Simulation summary

r²SCAN run on CaIr (space group I41/amd), neutral Ca vacancy finished: change of the net moment by a vacancy = 0.00 μB
r2SCAN+rVV10 run on KInSe (space group P63mc), neutral Se vacancy finished: change of the net moment by a vacancy = 0.00 μB